[CCSD(T)//ωB97X-D3(BJ)] the gas-phase dissociation PCl2(OiPr) → PCl2 + OiPr (remark: not checked against measurements): ΔE_diss(0 K) = 3.91 eV
[B2GP-PLYP-D3(BJ)//ωB97X-D3(BJ)] gas-phase bond fission of RuO2Br2 yielding RuO2Br + Br (remark: not checked against measurements): ΔE_diss(0 K) = 2.16 eV
[ωB97M-V//ωB97X-D3(BJ)] gas-phase dissociation GeCl3(Me-amd) → GeCl2(Me-amd) + Cl, Me-amd: N,N'-dimethylacetamidinato (remark: not checked against measurements): ΔE_diss(0 K) = 3.76 eV
[PBE0-D3(BJ)//ωB97X-D3(BJ)] gas-phase dissociation Ni(MeCp)(OH) → Ni(MeCp) + OH (remark: not checked against measurements): ΔE_diss(0 K) = 4.10 eV
[ωB97M-V//ωB97X-D3(BJ)] gas-phase bond fission of CFBr2I yielding CFBrI + Br (remark: not checked against measurements): ΔE_diss(0 K) = 2.45 eV
[B2GP-PLYP-D3(BJ)//ωB97X-D3(BJ)] gas-phase dissociation GeMe(OH) → GeMe + OH (remark: not checked against measurements): ΔE_diss(0 K) = 4.40 eV
[B2GP-PLYP-D3(BJ)//ωB97X-D3(BJ)] the gas-phase dissociation HfO2 → HfO + O (remark: not checked against measurements): ΔE_diss(0 K) = 5.44 eV
[r2SCAN-D4//ωB97X-D3(BJ)] the gas-phase dissociation TaCl2I → TaClI + Cl (remark: not checked against measurements; a ground state's spin is unsure): ΔE_diss(0 K) = 4.88 eV
[ωB97M-V//ωB97X-D3(BJ)] the gas-phase dissociation SnCl2(NEtMe) → SnCl(NEtMe) + Cl (remark: not checked against measurements): ΔE_diss(0 K) = 2.25 eV
[ωB97M-V//ωB97X-D3(BJ)] gas-phase dissociation TiF4(NHMe2) → TiF3(NHMe2) + F (remark: not checked against measurements): ΔE_diss(0 K) = 5.29 eV
[PBE0-D3(BJ)//ωB97X-D3(BJ)] gas-phase dissociation Ru(allyl)Cl(CO) → Ru(allyl)Cl + CO (remark: not checked against measurements): ΔE_diss(0 K) = 2.09 eV
[CCSD(T)//ωB97X-D3(BJ)] gas-phase dissociation P(vinyl)3 → P(vinyl)2 + C2H3 (remark: not checked against measurements): ΔE_diss(0 K) = 3.17 eV
[ωB97M-V//ωB97X-D3(BJ)] gas-phase dissociation Ge(vinyl) → Ge + C2H3 (remark: not checked against measurements; an atom's spin-orbit lowering may be too small): ΔE_diss(0 K) = 3.01 eV
[r2SCAN-D4//ωB97X-D3(BJ)] gas-phase V(OH)3 fragmentation yielding V(OH)2 and OH (remark: not checked against measurements): ΔE_diss(0 K) = 4.05 eV
[PBE0-D3(BJ)//ωB97X-D3(BJ)] gas-phase dissociation GeMeF → GeMe + F (remark: not checked against measurements): ΔE_diss(0 K) = 5.31 eV
[ωB97M-V//ωB97X-D3(BJ)] gas-phase dissociation C3H8 → iPr + H, parent molecule: propane (remark: not checked against measurements): ΔE_diss(0 K) = 4.13 eV
[CCSD(T)//ωB97X-D3(BJ)] gas-phase bond fission of CHClBr yielding CHCl + Br (remark: not checked against measurements; a ground state's spin is unsure; spin-contaminated): ΔE_diss(0 K) = 2.91 eV
[ωB97M-V//ωB97X-D3(BJ)] gas-phase TaCl4(NSi2H6) fragmentation yielding TaCl4 and NSi2H6 (remark: not checked against measurements): ΔE_diss(0 K) = 3.82 eV
[PBE0-D3(BJ)//ωB97X-D3(BJ)] gas-phase dissociation AlH3(PMe3) → AlH2(PMe3) + H (remark: not checked against measurements): ΔE_diss(0 K) = 3.39 eV
[ωB97M-V//ωB97X-D3(BJ)] the gas-phase dissociation BCl(AsH3) → BCl + AsH3 (remark: not checked against measurements; the neutral has a lower form): ΔE_diss(0 K) = 0.02 eV
[CCSD(T)//ωB97X-D3(BJ)] the gas-phase dissociation HfCl2(NH2) → HfCl(NH2) + Cl (remark: not checked against measurements; the spin-orbit correction may lower a closed shell slightly too much): ΔE_diss(0 K) = 5.06 eV
[CCSD(T)//ωB97X-D3(BJ)] gas-phase bond fission of MoO2ClI yielding MoO2Cl + I (remark: not checked against measurements; some of this molecule's thresholds have a large triples correction): ΔE_diss(0 K) = 2.85 eV
[PBE0-D3(BJ)//ωB97X-D3(BJ)] gas-phase bond fission of GeH2F yielding GeH2 + F (remark: not checked against measurements): ΔE_diss(0 K) = 4.20 eV
[ωB97M-V//ωB97X-D3(BJ)] gas-phase dissociation Sb(SiMe3) → Sb + SiMe3 (remark: not checked against measurements): ΔE_diss(0 K) = 2.39 eV